1. SrZrN2(10-14) [R-3m]/Ag2GeS3(100) [Cmc2_1]: r²SCAN+rVV10 with HSE06 band edges VBM of SrZrN2 relative to Ag2GeS3 1.06 eV, CBM of SrZrN2 relative to Ag2GeS3 0.58 eV
2. SiGe(110) [F-43m] with an AlTi4N3(0001) [P6_3/mmc] overlayer: r²SCAN+rVV10 (remark: this method failed a lab check: work of separation) work of interfacial separation 3.82 J m-2
3. P63/mmc K3Bi(0001) on Fm-3m SnTe(100): r²SCAN+rVV10 work of interfacial separation 0.59 J m-2, shortest nearest-neighbor distance across the interface 3.02 Å, interface dipole -2.25 eV
4. Hf5Ge3 on diamond(111): r²SCAN with HSE06 band edges (remark: this method failed its lab check) barrier height Φ_Bn 3.98 eV, barrier height Φ_Bp 1.32 eV
5. BeTe(110) [F-43m]/CuAlSe2(110) [I-42d]: r²SCAN+rVV10 (remark: this method missed its lab check) CBM of BeTe relative to CuAlSe2 0.70 eV
6. Fm-3m TbAs(100) on P42/nmc HfO2(001): r²SCAN+rVV10 with HSE06 band edges (remark: this method failed a lab check: a barrier's change between two metals on one substrate; 4f levels left out) barrier height Φ_Bn 1.27 eV, barrier height Φ_Bp 5.03 eV
7. Ti4O5(101) [I4/m] contact to K2Se3(110) [Cmc2_1]: r²SCAN+rVV10 with HSE06 band edges (remark: this method failed a lab check: a barrier's change between two metals on one substrate) barrier height Φ_Bn 0.98 eV, barrier height Φ_Bp 0.50 eV
8. R-3c AlF3(01-12) on I4/mmm Sr4As2O(001): r²SCAN+rVV10 work of interfacial separation 0.63 J m-2, shortest nearest-neighbor distance across the interface 2.41 Å, interface dipole 0.67 eV
9. crystalline W3TaN4/HfO2 interface: r2SCAN (remark: a learned potential made the glass) vacuum work function of the electrode cleaved from the insulator 4.898 eV, unrelaxed work of adhesion 1.803 J m-2
10. C substituting for As at the Ag(110)/GaAs(110) interface, 2.2×10¹⁴ per cm²: r2SCAN (remark: a lone dopant may differ; an idealized interface; this method failed its lab check on Si and Ge) energy for As-site substitution in the GaAs interior with respect to the main interfacial site 0.52 eV, energy on the As site in the fifth atomic layer of GaAs relative to the main interface site 0.35 eV, solute energy relative to the main interface site (substituted for As, second atomic layer on the GaAs side) 0.00 eV, ΔE vs. main interface site (As site, GaAs atomic layer 1) 0.30 eV
11. InSb(110) [F-43m] with a ScPd3(110) [Pm-3m] overlayer: r²SCAN+rVV10 (remark: this method failed a lab check: work of separation) work of interfacial separation 2.58 J m-2
12. SrRuO3(101) [Pnma] with a HfO2(001) [P4_2/nmc] overlayer: r²SCAN+rVV10 (remark: this method missed its lab check) film material's bulk static relative permittivity normal to the interface 16.9, bulk electronic dielectric constant of the film material normal to the interface 4.48
13. P4/nmm CuMnAs(001) on I-42d CuAlTe2(001): r²SCAN+rVV10 (remark: this method failed a lab check: work of separation) work of interfacial separation 1.94 J m-2
14. F-43m BeTe(110) on Pbam Ca2SnO4(101): r²SCAN+rVV10 work of interfacial separation 1.14 J m-2, shortest nearest-neighbor distance across the interface 1.51 Å, interface dipole 1.82 eV
15. single-layer WS2 in contact with Fe(100): r²SCAN+rVV10 rigid work of separation 1.013 J m-2, interfacial separation d_int 2.298 Å, work function Φ of the contact 3.841 eV, vacuum level change (sheet-covered minus bare surface) 0.517 eV
16. AlAs0.0625P0.6875Sb0.25–Ge heterointerface, (110) orientation, at the in-plane lattice constant of Si0.0625Ge0.9375: HSE06+SOC (remark: this method failed a lab check: barrier for electrons) CBM of Ge relative to AlAs0.0625P0.6875Sb0.25 0.237 eV